Simulation summary

GGA-PBE run on Nd₂SbO₂ (I4/mmm, No. 139), +1% biaxial strain parallel to (110) finished: spin polarisation in the vicinity of the Fermi level = 91.33 %, largest local spin magnetic moment μ_spin = 2.906 μ_B
GGA-PBEsol run on ZnMgO₂ (R3m, No. 160), -2.4% biaxial strain parallel to (0001) finished: strain energy Es = 11.51 meV/atom, mean in-plane normal stress in the tension-positive convention = -6.397 GPa